- GaSn7Si6Ge10 [P1, No. 1], close pair: PET-OMAD-S (machine-learned potential) defect pairing energy (negative when pairing is favourable) 0.205 eV
- intermetallic Ti2Pt [I4/mmm, No. 139], Ag_Pt center, 1 in 9: r²SCAN+rVV10 electronic density of states near the Fermi level (within about 0.4 eV) 0.637 states/eV per atom
- LiSbF6 [R-3, No. 148], Zn_Li center, 1 in 4: r²SCAN+D4 substitution energy 3.73 eV
- Rb4HfTe4 [I-42m], (110) surface, 10.5 Å film: N12 E_vac − E_VBM 3.83 eV
- intermetallic YCu3Ga2 [P63/mmc, No. 194], neutral V_Cu center (12-fold site), 36-atom cell, from the pure elements: HSE06 (remark: doubtful: it includes the strain energy of another functional's geometry) energy of formation 1.38 eV
- Ir3Co [Imm2], (100) surface, 8.1 Å film: r²SCAN (remark: doubtful: it includes the strain energy of another functional's geometry) surface formation energy 3.07 J/m2
- barium aluminum selenide BaAl2Se4 [Cccm, No. 66]: r²SCAN volume per atom 29.2 Å³ per atom
- intermetallic Y3AgIn5 [P31m, No. 157], neutral H_i center, 27-atom cell, from the pure elements: TM (remark: doubtful: it includes the strain energy of another functional's geometry) energy of formation -0.12 eV
- titanium tantalum antimonide Ti5TaSb2 [P-4m2, No. 115], neutral V_Sb center, 32-atom cell: PBEsol electronic density of states near the Fermi level (within about 0.4 eV) 1.218 states/eV per atom
- barium bismuth fluoride BaBi2F12 [P-1, No. 2], sheet, 1 layer: HSE06+D3(BJ) (remark: doubtful: it includes the strain energy of another functional's geometry) ΔE_f -2.33 eV per atom
- cubic SnO2 [Pa-3, No. 205], H_O center, 1 in 16: HSE06 (remark: doubtful: it includes the strain energy of another functional's geometry) substitution energy 4.66 eV
- TaMo2Si6 [C2/m], (100) surface, 17.8 Å film: r²SCAN theoretical band gap 0.00 eV
- (100) intermetallic Y3Cu2 surface [Cmmm, No. 65], 6.6 Å film: PBEsol surface formation energy 1.24 J/m2
- intermetallic Mg3Y2Cu2 [Cmmm, No. 65]: r²SCAN unit cell dimension a 4.276 Å, b lattice parameter 20.66 Å, c-axis length 3.537 Å, density 4.015 g/cm^3, average distance from each atom to its closest neighbor 2.828 Å, average distance d_avg from Cu to the 9 nearest atoms 2.817 Å
- (100) MgAg2GeO4 surface [I-4, No. 82], 10.0 Å film: HSE12s E_vac − E_VBM 7.25 eV
- barium copper gallium germanide Ba2CuGa3Ge4 [P-4m2, No. 115], neutral Ge_Ga center (5-fold site), 30-atom cell, from the pure elements: PET-OMat-S (machine-learned potential) energy of formation 0.30 eV